{"formula": "isolated neutral Ne–Ti diatomic system", "case": "lowest electronic state obtained, classical binary collision, repulsive part of the potential only, energy in the centre-of-mass frame", "xc": "scalar-relativistic CCSD(T)", "remark": "not checked against measurements", "σ_MT(E = 100 eV) [Å²]": 2.56, "σ_MT(E = 300 eV) [Å²]": 1.37, "σ_MT(E = 1000 eV) [Å²]": 0.656, "σ_MT(E = 3000 eV) [Å²]": 0.277}
{"formula": "low-density non-crystalline InGaZnO4 (mass density 5.24 g/cm³)", "case": "Ga atom (bonded to 4 O; 3.85 Å from the defect) at interstitial H (charge -1; as a hydroxyl; nearest metals Ga at 2.3 Å, Zn at 2.6 Å, Ga at 2.7 Å, Ga at 3.0 Å and In at 3.6 Å)", "xc": "r2SCAN", "remark": "not checked against measurements; a learned potential made the glass; metals trap two of the electrons, and in HSE06 such forms are almost never as stable as charge +1; without the cell's charged background, about 0.2 eV higher per unit of positive charge; with the core hole its sign may differ", "initial-state Ga 1s core-level binding energy shift relative to the Ga average in the defect-free film [eV]": 0.04, "initial-state Ga 1s core-level binding energy shift relative to the same atom in the defect-free structure [eV]": 0.03}